First-principles data

## ZrS2, 2D sheet, parallel-stacked bilayer with S directly above non-interfacial S
MACE-MPA-0+D3(BJ) (machine-learned potential) results
adhesion energy between the two layers: 0.428 J/m²

## InSe, 2D sheet, two monolayers stacked with a 180° twist, selenium above indium
rev-vdW-DF2 results
adhesion energy between the two layers: 0.259 J/m²

## InGaSe2, 2D sheet, bilayer, 180° twist, Se above a hollow site
PBEsol results
remark: doubtful: it includes the strain energy of another functional's geometry
adhesion energy between the two layers: 0.039 J/m²

## Bi2SeTe2, 2D sheet, two monolayers stacked with a 180° twist, tellurium above selenium
PBE+D3(BJ) results
adhesion energy between the two layers: 0.404 J/m²

## Si, 2D sheet, untwisted bilayer, Si facing a hollow of the other layer
r2SCAN+rVV10 results
adhesion energy between the two layers: 0.908 J/m²

## GaSe, sheet, two layers, parallel, Se over a hollow
PBE+D3(BJ) results
adhesion energy between the two layers: 0.293 J/m²

## WSSe, 2D sheet, bilayer, parallel stacking, Se over S
PBE+D3(BJ) results
adhesion energy between the two layers: 0.370 J/m²

## BiSbSeTe2, sheet, two layers, parallel, Te over Sb
PBE+D3(BJ) results
adhesion energy between the two layers: 0.382 J/m²